First-principles data

Compound & Symmetry & Theory & Result \\
\hline
NaSnAs & P6$_{3}$mc & rev-vdW-DF2 & shear modulus (Hill average) 17.06 GPa; Young's modulus (Hill average) 42.57 GPa; elastic constant C11 64.83 GPa; elastic constant C12 15.40 GPa; elastic constant C13 17.14 GPa \\
CsNaCdTe$_{2}$ & I$\bar{4}$m2 & PET-OMat-S (machine-learned potential) & shear modulus (Hill average) 7.93 GPa; Young's modulus (Hill average) 20.24 GPa; elastic constant C11 32.92 GPa; elastic constant C12 8.15 GPa; elastic constant C13 8.25 GPa; elastic constant C33 22.46 GPa \\
BaMgGeSe$_{4}$ & P4/nbm & PET-OMAD-S+D3(BJ) (machine-learned potential) & shear modulus (Hill average) 9.29 GPa; Young's modulus (Hill average) 25.05 GPa; elastic constant C11 48.63 GPa; elastic constant C12 15.48 GPa; elastic constant C13 15.40 GPa; elastic constant C33 59.33 GPa \\
MgNb2O6 & C2/m & PBEsol & shear modulus (Hill average) 46.70 GPa; Young's modulus (Hill average) 123.0 GPa; Poisson's ratio (Hill average) 0.317; longitudinal speed of sound in a polycrystal 6.162 km/s; transverse speed of sound in a polycrystal 3.192 km/s; elastic Debye temperature 460.6 K \\